Calculated properties

Compound	Symmetry	Case	Theory	Result
bulk Janus 2H-MoSSe	-	isolated sheet, 1 ML	LDA	energy of cleavage 0.33 J m-2
La2Cu4ZnSi3	C222, #21	aluminum at the silicon position (4-fold site), 1-in-9 replacement	PBEsol	N(E) within ~0.4 eV of EF 0.444 states/eV per atom